Simulation summary

DFT-PBEsol gives cubic MgSO4 (magnesium sulfate) [F-43m, No. 216] a median photon energy hν for optical transitions of 12.40 eV. DFT-PBEsol gives silver at the copper position in rhombohedral CuNO3 (copper(I) nitrate) [R-3c, No. 167] (1-in-8 replacement) a median photon energy hν for optical transitions of 1.481 eV.